{"formula": "SiGeC3", "sg": "Cm", "xc": "HSE06", "average distance from Si to its 2 nearest neighbors [angstrom]": 1.882, "average distance from Ge to its 2 nearest neighbors [angstrom]": 1.944}